DFT results

bare non-crystalline InGaZnO₄, one impact of a neutral 25 eV Ar atom, incidence: normal, impact parameters: 1.57 Å (Ga, 1.9 Å deep) and 1.76 Å (O, 2.2 Å deep), slab temperature: 0 K, depth origin: topmost host atom, positive downward
functional: r2SCAN molecular dynamics
remark: one trajectory, not a mean; a learned potential made the glass
distance from the projectile to its nearest atom (at 31.7 fs): 1.84 Å
distance from the projectile to its nearest atom (at 38.5 fs): 2.17 Å
distance from the projectile to its nearest atom (at 60.5 fs): 1.90 Å
distance from the projectile to its nearest atom (at 100.4 fs): 2.44 Å
distance from the projectile to its nearest atom (at 155.4 fs): 2.42 Å
distance from the projectile to its nearest atom (at 255.9 fs): 2.53 Å